Crystal; System; Functional; Remark; Surface reaction barrier starting from the adsorbed state [eV]
clean Co(0001); "reaction [C2H3O2]* + MoCl5 → Cl* + [C2H3O2]MoCl4* at a full inhibitor layer of acetic acid (bound by AcOH → C2H3O2* + ½ H2; 6.8 per nm²), in-plane cell area 1.47 nm²"; r2SCAN+rVV10; "not checked against measurements; an unconfirmed saddle; the adsorbed precursor is ionized, so this holds only at about one per cell"; 1.82